DFT results

Formula	Case	Functional	Remark	Result
bare Ta(110)	ordered monolayer of the phosphonic acid C6H2F5O3P (R-PO(OH)2 → RPO3H* + ½ H2, R = pentafluorophenyl), 4.35 molecules per nm², 2 per cell	r²SCAN+rVV10 on rev-vdW-DF2 geometries	this kind of calculation missed its lab check; such changes were mostly too negative	change in work function after coating (Δφ) -1.45 eV
bare α-Al2O3(1-102)	ordered monolayer of the phosphonic acid C4H11O3P (R-PO(OH)2 → RPO3H* + H*, R = butyl, H* on a surface anion), 2.74 molecules per nm², 2 per cell	r²SCAN+rVV10 on rev-vdW-DF2 geometries	this kind of calculation missed its lab check; such changes were mostly too negative; protons moved, so the layer isn't quite the equation's product	surface-dipole contribution to the work function change on coating (vacuum-level step, no band bending) -0.45 eV
clean Co(0001)	ordered monolayer of the sulfonic acid C10H5F17O3S (R-SO3H → RSO3* + ½ H2, R = 1H,1H,2H,2H-perfluorodecyl), 2.72 molecules per nm², 1 per cell	rev-vdW-DF2	this kind of calculation missed its lab check; such changes were mostly too negative	change in work function after coating (Δφ) -0.85 eV
clean (100) facet of MgO	ordered monolayer of the sulfonic acid C6H6O3S (R-SO3H → RSO3* + H*, R = phenyl, H* on a surface anion), 4.55 molecules per nm², 2 per cell	r²SCAN+rVV10 on rev-vdW-DF2 geometries	this kind of calculation missed its lab check; such changes were mostly too negative	surface-dipole contribution to the work function change on coating (vacuum-level step, no band bending) 0.22 eV
clean (110) facet of RuAl	ordered monolayer of the phosphonic acid C10H6F17O3P (R-PO(OH)2 → RPO3H* + ½ H2, R = 1H,1H,2H,2H-perfluorodecyl), 3.19 molecules per nm², 2 per cell	optB88-vdW on rev-vdW-DF2 geometries	this kind of calculation missed its lab check; r2SCAN+rVV10's magnetism here may be an artefact; such changes were mostly too negative; noisy by about 0.05 eV	change in work function after coating (Δφ) -0.08 eV
clean Mo(110)	ordered monolayer of the alcohol C10H5F17O (R-OH → RO* + ½ H2, R = 1H,1H,2H,2H-perfluorodecyl), 2.86 molecules per nm², 1 per cell	optB88-vdW on rev-vdW-DF2 geometries	this kind of calculation missed its lab check; such changes were mostly too negative; noisy by about 0.05 eV	change in work function after coating (Δφ) -0.67 eV
clean Rh(111)	ordered monolayer of the thiol C2H6S (R-SH → RS* + ½ H2, R = ethyl), 4.02 molecules per nm², 1 per cell	rev-vdW-DF2	this kind of calculation missed its lab check; such changes were mostly too negative	change in work function after coating (Δφ) -1.61 eV
clean Ag(111)	ordered monolayer of the carboxylic acid C12H22O2 (R-COOH → RCOO* + ½ H2, R = undec-10-enyl), 4.63 molecules per nm², 1 per cell	rev-vdW-DF2	this kind of calculation missed its lab check; such changes were mostly too negative	change in work function after coating (Δφ) -0.15 eV
clean Al(111)	ordered monolayer of the phosphonic acid C6H7O3P (R-PO(OH)2 → RPO3H* + ½ H2, R = phenyl), 4.15 molecules per nm², 2 per cell	rev-vdW-DF2	this kind of calculation missed its lab check; such changes were mostly too negative; a thicker slab binds a little more weakly	change in work function after coating (Δφ) -1.91 eV
clean (10-10) facet of AlN	ordered monolayer of the carboxylic acid C5H10O2 (R-COOH → RCOO* + H*, R = butyl, H* on a surface anion), 2.59 molecules per nm², 2 per cell	BEEF-vdW on rev-vdW-DF2 geometries	this kind of calculation missed its lab check; such changes were mostly too negative	surface-dipole contribution to the work function change on coating (vacuum-level step, no band bending) -1.53 eV
clean Cu(100)	ordered monolayer of the alcohol C8H18O (R-OH → RO* + ½ H2, R = octyl), 5.26 molecules per nm², 2 per cell	optB88-vdW on rev-vdW-DF2 geometries	this kind of calculation missed its lab check; such changes were mostly too negative; noisy by about 0.05 eV	change in work function after coating (Δφ) -1.25 eV
clean (100) facet of TiN	ordered monolayer of the carboxylic acid C8H8O2 (R-COOH → RCOO* + ½ H2, R = benzyl), 3.2 molecules per nm², 2 per cell	optB88-vdW on rev-vdW-DF2 geometries	this kind of calculation missed its lab check; such changes were mostly too negative; noisy by about 0.05 eV	change in work function after coating (Δφ) 0.30 eV
clean Ru(0001)	ordered monolayer of the phosphonic acid C18H39O3P (R-PO(OH)2 → RPO3* + H2, R = octadecyl), 3.17 molecules per nm², 1 per cell	r²SCAN+rVV10 on rev-vdW-DF2 geometries	this kind of calculation missed its lab check; such changes were mostly too negative	change in work function after coating (Δφ) -0.96 eV
clean Pd(111)	ordered monolayer of the phosphonic acid C10H6F17O3P (R-PO(OH)2 → RPO3H* + ½ H2, R = 1H,1H,2H,2H-perfluorodecyl), 3.05 molecules per nm², 1 per cell	r²SCAN+rVV10 on rev-vdW-DF2 geometries	this kind of calculation missed its lab check; r2SCAN+rVV10's magnetism here may be an artefact; such changes were mostly too negative	change in work function after coating (Δφ) 0.57 eV
clean Ni(111)	ordered monolayer of the thiol C11H25NS (R-SH → RS* + ½ H2, R = 11-aminoundecyl), 4.81 molecules per nm², 1 per cell	optB88-vdW on rev-vdW-DF2 geometries	this kind of calculation missed its lab check; such changes were mostly too negative; noisy by about 0.05 eV	change in work function after coating (Δφ) -2.33 eV
clean (110) facet of NiAl	ordered monolayer of the phosphonic acid C6H7O3P (R-PO(OH)2 → RPO3* + H2, R = phenyl), 4.33 molecules per nm², 2 per cell	rev-vdW-DF2	this kind of calculation missed its lab check; such changes were mostly too negative	change in work function after coating (Δφ) -2.15 eV
wurtzite ZnO, clean (10-10) surface	ordered monolayer of the phosphonic acid C11H25O4P (R-PO(OH)2 → RPO3H* + H*, R = 11-hydroxyundecyl, H* on a surface anion), 2.39 molecules per nm², 2 per cell	BEEF-vdW on rev-vdW-DF2 geometries	this kind of calculation missed its lab check; such changes were mostly too negative; protons moved, so the layer isn't quite the equation's product	surface-dipole contribution to the work function change on coating (vacuum-level step, no band bending) 0.37 eV
bare anatase TiO2(101)	ordered monolayer of the thiol C6H6S (R-SH → RS* + H*, R = phenyl, H* on a surface anion), 5.17 molecules per nm², 2 per cell	BEEF-vdW on rev-vdW-DF2 geometries	this kind of calculation missed its lab check; such changes were mostly too negative; not every molecule is bonded to the surface; protons moved, so the layer isn't quite the equation's product	surface-dipole contribution to the work function change on coating (vacuum-level step, no band bending) -1.29 eV
bare tetragonal SrTiO3(001), SrO-ended	ordered monolayer of the alcohol C12H26O (R-OH → RO* + H*, R = dodecyl, H* on a surface anion), 4.95 molecules per nm², 3 per cell	rev-vdW-DF2	this kind of calculation missed its lab check; such changes were mostly too negative	surface-dipole contribution to the work function change on coating (vacuum-level step, no band bending) 1.74 eV
hydroxylated monoclinic HfO2(-111), with 2.3 terminal OH and 2.3 bridging OH per nm²	ordered monolayer of the aminosilane C12H29NSi (O-H* + R-SiMe2(NMe2) → O-SiMe2R* + HNMe2, R = octyl), 2.29 molecules per nm², 1 per cell	rev-vdW-DF2	this kind of calculation missed its lab check; such changes were mostly too negative	surface-dipole contribution to the work function change on coating (vacuum-level step, no band bending) -0.36 eV
bare SnO2(110) in the rutile structure	ordered monolayer of the thiol C12H10S (R-SH → RS* + H*, R = biphenyl-4-yl, H* on a surface anion), 4.66 molecules per nm², 2 per cell	optB88-vdW on rev-vdW-DF2 geometries	this kind of calculation missed its lab check; sensitive to the slab's thickness; such changes were mostly too negative; may be far off, as the layer closes the slab's gap	surface-dipole contribution to the work function change on coating (vacuum-level step, no band bending) -2.38 eV
bare Au(111)	ordered monolayer of the amine C8H19N (R-NH2 → RNH2*, R = octyl), 4.58 molecules per nm², 1 per cell	rev-vdW-DF2	this kind of calculation missed its lab check; such changes were mostly too negative; without the herringbone reconstruction	change in work function after coating (Δφ) -2.77 eV
clean hexagonal La2O3(0001) slab	ordered monolayer of the carboxylic acid C9H18O2 (R-COOH → RCOO* + H*, R = octyl, H* on a surface anion), 4.99 molecules per nm², 2 per cell	rev-vdW-DF2	this kind of calculation missed its lab check; such changes were mostly too negative; includes a rearrangement of the surface	surface-dipole contribution to the work function change on coating (vacuum-level step, no band bending) -0.53 eV
clean Ti(0001)	ordered monolayer of the amine C18H39N (R-NH2 → RNH2*, R = octadecyl), 5.39 molecules per nm², 2 per cell	optB88-vdW on rev-vdW-DF2 geometries	this kind of calculation missed its lab check; r2SCAN+rVV10's magnetism here may be an artefact; such changes were mostly too negative; noisy by about 0.05 eV; without spin, though the layer may be magnetic; its size may be too small, as electrons may leak into the layer	change in work function after coating (Δφ) -2.89 eV
bare θ-TaN(0001), ending in Ta	ordered monolayer of the phosphonic acid C10H6F17O3P (R-PO(OH)2 → RPO3H* + ½ H2, R = 1H,1H,2H,2H-perfluorodecyl), 3.36 molecules per nm², 1 per cell	rev-vdW-DF2	this kind of calculation missed its lab check; such changes were mostly too negative; a packing that reacted further is lower, so the layer may not last	change in work function after coating (Δφ) -2.51 eV
H-capped Si(110) (every first-layer Si bearing a single H)	ordered monolayer of the alkyne C10H18 (Si-H* + R-C≡CH → Si-CH=CHR*, R = octyl), 3.19 molecules per nm², 2 per cell	BEEF-vdW on rev-vdW-DF2 geometries	this kind of calculation missed its lab check; such changes were mostly too negative	surface-dipole contribution to the work function change on coating (vacuum-level step, no band bending) -0.75 eV
pristine m-ZrO2(001)	ordered monolayer of the carboxylic acid C13H26O2 (R-COOH → RCOO* + H*, R = dodecyl, H* on a surface anion), 2.48 molecules per nm², 2 per cell	BEEF-vdW on rev-vdW-DF2 geometries	this kind of calculation missed its lab check; such changes were mostly too negative; the surface may rebuild to a lower form; includes a rearrangement of the surface	surface-dipole contribution to the work function change on coating (vacuum-level step, no band bending) -1.16 eV
clean (100) facet of TiC	ordered monolayer of the phosphonic acid C8H19O3P (R-PO(OH)2 → RPO3H* + ½ H2, R = octyl), 4.29 molecules per nm², 2 per cell	BEEF-vdW on rev-vdW-DF2 geometries	this kind of calculation missed its lab check; such changes were mostly too negative	change in work function after coating (Δφ) -0.07 eV
4H-SiC(0001), with one OH on each top Si atom	ordered monolayer of the silanetriol C11H26O3Si (O-H* + R-Si(OH)3 → O-Si(OH)2R* + H2O, R = undecyl), 4.88 molecules per nm², 2 per cell	r²SCAN+rVV10 on rev-vdW-DF2 geometries	this kind of calculation missed its lab check; on the hexagonally stacked one of this polytype's two terraces; such changes were mostly too negative; the silanes aren't cross-linked; the uncoated slab has two close forms, which differ in work function	surface-dipole contribution to the work function change on coating (vacuum-level step, no band bending) 0.69 eV
bare Mo2N(001) in its β phase	ordered monolayer of the carboxylic acid C9H18O2 (R-COOH → RCOO* + ½ H2, R = octyl), 3.69 molecules per nm², 2 per cell	BEEF-vdW on rev-vdW-DF2 geometries	this kind of calculation missed its lab check; r2SCAN+rVV10's magnetism here may be an artefact; such changes were mostly too negative	change in work function after coating (Δφ) -0.72 eV
clean (110) facet of RuO2	ordered monolayer of the phosphonic acid C12H27O3P (R-PO(OH)2 → RPO3H* + H*, R = dodecyl, H* on a surface anion), 3.4 molecules per nm², 2 per cell	optB88-vdW on rev-vdW-DF2 geometries	this kind of calculation missed its lab check; r2SCAN+rVV10's magnetism here may be an artefact; such changes were mostly too negative; noisy by about 0.05 eV; a proton has passed between the heads, so the equation gives their average form; without spin, though the layer may be magnetic	change in work function after coating (Δφ) -0.42 eV
bare CoSi2(111), ending in a Si-Co-Si trilayer	ordered monolayer of the thiol C12H26S (R-SH → RS* + ½ H2, R = dodecyl), 5.47 molecules per nm², 2 per cell	BEEF-vdW on rev-vdW-DF2 geometries	this kind of calculation missed its lab check; such changes were mostly too negative	change in work function after coating (Δφ) -2.32 eV